{"compound": "PdLi", "space_group": "R-3m", "method": "WC", "bulk modulus B0 [GPa]": 91}